First-principles data

Calculations on the 48 In atoms in amorphous In-Ga-Zn oxide (In:Ga:Zn = 4:1:1) (defect-free, quenched sample 7) with LAK on r2SCAN geometries (remark: such values missed their lab check, which had only other elements; a learned potential made the glass) yield a mean absolute C_Q(¹¹⁵In) (all sites) of 182 MHz, a mean absolute ¹¹⁵In quadrupolar coupling constant C_Q over the 6 sites coordinated by 4 O atoms of 204 MHz, a mean absolute ¹¹⁵In quadrupolar coupling constant C_Q over the 15 sites coordinated by 5 O atoms of 184 MHz and a mean absolute ¹¹⁵In quadrupolar coupling constant C_Q over the 26 sites coordinated by 6 O atoms of 175 MHz.